Computed values

A Br atom (bonded to Hf, and to Ti of the surface; one of 4 alike) of intact adsorbed HfBr4 on clean (100)-oriented TiN surface (at a coverage of 0.86/nm²) was studied in r2SCAN+rVV10, where its bond length Br-Hf equals 2.60 Å, its bond length Br-Ti (to the surface) equals 2.76 Å and its height above the adsorbate-free surface's top heavy atom equals 2.7 Å.

Within r2SCAN, 90° Shockley partials in cubic cadmium telluride (CdTe) [#216] (b = 1/6⟨112⟩, ξ ∥ ⟨110⟩, (111) glide plane, most favourable core geometry identified, periodic array of dipoles with cores spaced 21 Å) (remark: not checked against measurements) is found to have a prelogarithmic elastic factor of 0.078 eV/Å and an excess volume per unit length (mean of the Cd and Te cores) of 1.1 Å³/Å.

Within r2SCAN (VASP), aluminum replacing gallium at the intrinsic stacking fault on the (111) plane in cubic gallium arsenide (GaAs) [#216] (defect charge of 0) is found to have a Bader charge of Al (on the site nearest the fault plane) of 2.0 e, a shortest Al-As distance (on the site nearest the fault plane) of 2.456 Å, a displacement of Al off its site (on the site nearest the fault plane) of 0.01 Å, a Bader charge of Al (far from the fault) of 2.0 e, a shortest Al-As distance (far from the fault) of 2.454 Å and a displacement of Al off its site (far from the fault) of 0.00 Å.

the CO adlayer on the Si-terminated TiSi(210) surface (b < c < a) (cell cross-section 0.97 nm^2) was studied in optB88-vdW//rev-vdW-DF2 (remark: not checked against measurements; at best metastable in rev-vdW-DF2; a forced packing, past saturation), where its mean adsorption energy per adsorbate (negative if bound) (16.4 per nm²) equals -0.47 eV.

a free-standing (101) slab of polar orthorhombic (Pca21) ZrO2 with 8 cation layers (polar c axis, F⁻ adsorption on the positive face and F-for-O substitution on the negative face, 1 of each per 37 Å² surface cell) was studied in r2SCAN+rVV10 (remark: not checked against measurements), where its polar displacement in the film's middle as a share of the bulk's (along the bulk's direction) equals 109 %, its polar displacement of the cations relative to the anions in the film's middle (in-plane magnitude) equals 0.213 Å and its polar displacement of the cations relative to the anions in the film's middle (toward the positive face) equals 0.232 Å.

The point defect Mo(B) in h-boron nitride was studied in DD-RSH-CAM (remark: less sure for a partly filled d or f shell), where its transition level above valence band (-1/-2) equals 6.07 eV and its transition level below conduction band (-1/-2) equals 0.66 eV.

substitutional Sn at the Al site 2.2 Å below the Al/Rh-terminated RhAl(110) surface was studied in BEEF-vdW on rescaled rev-vdW-DF2 geometries (remark: the same calculation in rev-vdW-DF2 missed its lab check on pure metals), where its substitution energy (Sn taken from solid α-Sn, Al returned to solid Al) equals 1.90 eV and its segregation energy (from the like site 4.3 Å deep, negative if this site is favored) equals -0.24 eV.

A Mo atom (in Cl4Mo; bonded to 4 Cl, and to 2 O of the surface) of reacted MoCl5 (split into Cl4Mo (on Mo and O) and Cl (on Mo)) on O(2×1)/Mo(110) with threefold-hollow adsorption at θ_O = 0.5 (at a coverage of 0.89/nm²) was studied in PBEsol ΔSCF on r2SCAN+rVV10 geometries (remark: not checked against measurements; other products may be lower; about the mean of a spin-split line; less sure for a transition metal in a compound), where its core-level Mo 3d5/2 binding-energy shift (relative to Mo bonded to 6 C in gaseous hexacarbonylmolybdenum, after adding the adsorbate-free surface's work function) equals -0.93 eV.

Within ωB97X-D3(BJ), gaseous SiH2(NMe2)⁻ (singlet, anion of: (dimethylamido)dihydridosilicon) is found to have a Hirshfeld charge on the Si atom of -0.27 e, a least positive Hirshfeld charge on one lone H on the central Si of -0.17 e, a most positive Hirshfeld charge on one lone H on the central Si of -0.16 e and a Hirshfeld charge on the dimethylamido ligand of -0.41 e.

the PH2 adsorbate on Cu(111) was studied in rev-vdW-DF2 (remark: this method missed its lab check), where its formation energy (against PH3(g) and H2(g)) equals -0.72 eV.

Within a mean-field microkinetic model on rev-vdW-DF2 (worse than guessing on published processes), thermal ALD of TaSi2 on Si-terminated TaSi2(10-12) using TaI5 and then SiH2I2 (doses: 10 Pa for 2 s then 100 Pa for 10 s, with 5 s purges) (remark: this model missed its lab check; growth from the precursor alone may be false; whether it grows is reversed if a metal atom can join or leave the film with one halogen; saturation is unsure, as dense layers rebuild the surface; no growth of TaSi2; that may be false, as this functional puts deposition too far uphill; the outcome rests on a by-product's vapour pressure, which is very unsure) is found to have a net Si growth per cycle (200 °C) of 0.00 atoms/nm² and a net Ta growth per cycle (200 °C) of 0.00 atoms/nm².

Within rev-vdW-DF2, Cu2O [Pn-3m] (remark: not checked against measurements) is found to have a harmonic enthalpy of formation at 298 K (from solid Cu and O2 gas at 1 bar) of -0.462 eV/atom.

Within transition-state theory on rev-vdW-DF2//r2SCAN+rVV10 (no better than guessing on published processes), the initial uptake of HfI4 after the inhibitor aniline (100 Pa; a full layer wherever it stays) on bare W(110) versus amorphous Si3N4 with 4.3 NH2 and 4.3 NH per nm² (precursor at 10 Pa) (remark: this method missed its lab check on sticking probabilities; first steps on ideal surfaces, not a film's selectivity; one patch of a glass that a learned potential made; the slab has a lower form; this approach missed its lab check on selectivity; uptake on Si3N4 may be too high; uptake on W(110) may be too high) is found to have a log10 of the uptake rate on W(110) over that on Si3N4 (150 °C) of 0.0, a log10 of the uptake rate on W(110) over that on Si3N4 (250 °C) of 0.0 and a log10 of the uptake rate on W(110) over that on Si3N4 (350 °C) of 0.0.

Within harmonic transition-state theory on optB88-vdW//rev-vdW-DF2, the surface reaction (CH3)3CN(a) → CH3C(CH2)(CH3)N(a) + H(a) on the Si termination of hexagonal MoSi2(10-11) (remark: the same calculation in rev-vdW-DF2 missed its lab check on barriers; the surface itself rearranges) is found to have a log10 of the forward rate constant in s⁻¹ (200 °C) of -5.4, a log10 of the forward rate constant in s⁻¹ (300 °C) of -2.3, a log10 of the forward rate constant in s⁻¹ (400 °C) of -0.1 and a log10 of the backward rate constant in s⁻¹ (300 °C, per site at unit coverages) of -0.4.

Within harmonic transition-state theory on RPBE//rev-vdW-DF2, the reaction MoO(NH3)Cl2* → MoOCl2* + NH3* on Mo/N-terminated β-Mo2N(001) (remark: the program warned about an electronic state) is found to have a log10 of the backward rate constant in s⁻¹ (300 °C, per site at unit coverages) of 6.5.

Within LAK on r2SCAN geometries, an In atom (bonded to 6 O; 2.38 Å from the defect) at an O vacancy holding two H (charge +2; as one H on metal and a hydroxyl; the missing O was bonded to 4 In; nearest metals In at 2.1 Å, In at 2.2 Å, In at 2.3 Å, In at 2.6 Å and In at 3.6 Å) in a-In-Ga-O (cation ratio In:Ga = 2:1) (remark: such values missed their lab check, which had only other elements; a learned potential made the glass; the sign means little, as η is near 1) is found to have a quadrupole coupling C_Q of ¹¹⁵In of -127 MHz.

Within scalar-relativistic ωB97M-V, the isolated neutral B–Fe diatomic system (collision: head-on, energy: CM frame, electronic state: lowest found) (remark: not checked against measurements) is found to have a distance of closest approach (at 1000 eV) of 0.3129 Å and a distance of closest approach (at 3000 eV) of 0.1919 Å.

an O vacancy capturing one H in amorphous In-Si-O (In:Si = 5:1) (H bound to Si/In at 1.51/2.26 Å, q = -1, no O closer to H than the one at 2.45 Å) was studied in r2SCAN (remark: a learned potential made the glass; this method's wavenumbers just missed their lab check), where its highest harmonic wavenumber of H equals 1992 cm-1 and its Bader charge of H equals -0.73 e.

The (111) CTB in cubic aluminum antimonide (AlSb) [#216] (rotation twin, hole density of 2×10²⁰ /cm³ in the valence band) was studied in r2SCAN, where its expansion normal to the fault equals 0.023 Å.

Sb_Ge at the perfect screw dislocation in cubic germanium (Ge) [#227] (Burgers vector 1/2⟨110⟩, line along ⟨110⟩, core structure: glide set, reconstructed with a double period, one defect per 16.1 Å of line) was studied in HSE06 on r2SCAN geometries (remark: the same calculation in r2SCAN missed its lab check in Si; an electronic state is unsure), where its binding energy to the dislocation (positive if they attract, Fermi level 0.17 eV above the valence band) equals 0.23 eV and its binding energy to the dislocation (positive if they attract, Fermi level 0.42 eV above the valence band) equals 0.23 eV.

Within ωB97M-V//r2SCAN+rVV10, an inhibitor layer of CF3C2H4SH (bound by CF3C2H4SH + OH* → C3H4SF3* + H2O) on OH-terminated amorphous Al2O3 (7.2 OH nm⁻²) (simulation cell cross-section 1.11 nm²) (remark: r2SCAN+rVV10 missed its lab check on layers' densities and losses; one patch of a glass that a learned potential made; the full layer is unfavourable at 200 °C and 100 Pa; the slab has a lower form) is found to have a reaction energy per added molecule (from 1.8 to 2.7 per nm²) of 0.17 eV and a reaction energy per added molecule (from 2.7 to 3.6 per nm²) of 0.42 eV.

the gas-phase reaction CoCp(C2H4)2 → Co(C2H4)2 + Cp was studied in a collision-limit estimate on ωB97M(2)//PBE0-D3(BJ) (remark: not checked against measurements; far from the other functionals), where its log10 of an upper bound on the high-pressure rate constant in s⁻¹ (200 °C) equals -24.5, its log10 of an upper bound on the high-pressure rate constant in s⁻¹ (300 °C) equals -16.7 and its log10 of an upper bound on the high-pressure rate constant in s⁻¹ (400 °C) equals -11.2.

Within a collision-limit estimate on CCSD(T)//PBE0-D3(BJ), the gas-phase reaction Mg(CF3)2 → Mg(CF3) + CF3 (remark: not checked against measurements) is found to have a log10 of an upper bound on the high-pressure rate constant in s⁻¹ (200 °C) of -11.1, a log10 of an upper bound on the high-pressure rate constant in s⁻¹ (300 °C) of -5.9 and a log10 of an upper bound on the high-pressure rate constant in s⁻¹ (400 °C) of -2.3.

Within HSE06-D3//r2SCAN+rVV10, adsorbed CN on alpha-cristobalite SiO2(101), 4.9 single SiOH/nm² (0.61 intact molecules per nm²) (remark: the same calculation in r2SCAN+rVV10 missed its lab check; at best metastable, as a reacted form is lower in r2SCAN+rVV10) is found to have an adsorption energy (negative if bound) of -0.62 eV.

the gas-phase reaction In(NHMe)3 → InH(NHMe)2 + HN=CH2 was studied in transition-state theory on CCSD(T)//PBE0-D3(BJ) (remark: not checked against measurements), where its log10 of the high-pressure rate constant in s⁻¹ (200 °C) equals -5.8, its log10 of the high-pressure rate constant in s⁻¹ (300 °C) equals -2.5 and its log10 of the high-pressure rate constant in s⁻¹ (400 °C) equals -0.2.

Within scalar-relativistic r2SCAN, the isolated neutral Li–N diatomic system (lowest-lying electronic state obtained) is found to have an energy of the next electron configuration found above the lowest (1.1 Å apart) of 0.25 eV, an energy of the next electron configuration found above the lowest (1.4 Å apart) of 0.66 eV and an energy of the next electron configuration found above the lowest (1.5 Å apart) of 0.34 eV.

Gd/Nb co-substituted Pca2₁ ZrO2 (Gd on 6.25% of cation sites, Nb on 6.25% of cation sites) (zero pressure, single Zr28Gd2Nb2O64 SQS realization, uniform (no nucleation or domain walls) switching through the tetragonal phase) was studied in r2SCAN (remark: the same calculation in r2SCAN+rVV10 missed its lab check; real films switch at far lower fields), where its intrinsic coercive field from the path's steepest slope (forward) equals 7.9 MV/cm and its intrinsic coercive field from the path's steepest slope (backward) equals 7.9 MV/cm.

hexagonal ScRh6P4 [#174] (structure optimized with r2SCAN) was studied in HSE06, where its ballistic conductance per area (across the (0001) plane) equals 0.328 ×10¹⁵ S/m², its ballistic conductance per area (across the (10-10) plane) equals 0.126 ×10¹⁵ S/m², its ballistic conductance per area (across the (11-20) plane) equals 0.131 ×10¹⁵ S/m² and its ballistic conductance per area (across the (10-11) plane) equals 0.285 ×10¹⁵ S/m².

Within r2SCAN, orthorhombic Ca3Al2Ge2 [#71] (relaxed using the r2SCAN functional, a the shortest axis and c the longest) is found to have a ballistic conductance per area (across the (001) plane) of 0.0612 ×10¹⁵ S/m², a ballistic conductance per area (across the (100) plane) of 0.261 ×10¹⁵ S/m², a ballistic conductance per area (across the (010) plane) of 0.215 ×10¹⁵ S/m², a ballistic conductance per area (across the (110) plane) of 0.253 ×10¹⁵ S/m², a ballistic conductance per area (across the (101) plane) of 0.255 ×10¹⁵ S/m² and a ballistic conductance per area (across the (011) plane) of 0.211 ×10¹⁵ S/m².

Within PBE0-D3(BJ)//ωB97X-D3(BJ), gaseous GaMeF2 (name: difluoro(methyl)gallium) is found to have a vertical ionization energy of 11.98 eV.

oxygen vacancy near the Al2O3/GaN(0001) interface (depth 4.8 Å in a-Al2O3 from interface 1 with the Ga face (0001) of GaN, site with 3 Al neighbours) was studied in HSE06 (remark: one site in one model; a metastable level; not converged with the cell's size; a lower structure may be missing; this method missed its lab check; includes rebonding), where its vertical level above valence band of GaN (charge +1 to +2) equals -0.24 eV, its relaxation energy after the vertical transition (charge +1 to +2) equals 2.76 eV and its mass-weighted displacement ΔQ between the charge states (+2/+1) equals 17.2 amu^½ Å.

Within r2SCAN, one extra Ru atom in carbon-doped silicon oxide (SiCOH) with a 1:3 methyl-to-Si ratio (charge state -1, averaged over the lowest-energy site in each cell) (remark: the glass is a bond-switching model) is found to have a Bader charge of Ru of -0.16 e and a net spin moment of 1 μB.